First-principles data

Q: What does r²SCAN+rVV10 give for the reaction InCH3(g) + NH2* → NH(InH(CH3))* (insertion in a surface bond) at a surface In atom on otherwise H-covered InN(0001) (H on three top atoms in four, a neighbouring In bears H, 1.30 nm² cell) (remark: the surface rearranged as it relaxed)?
A: The length of the new In-N bond in the product is 2.01 Å and the length of the new In-H bond in the product is 2.01 Å.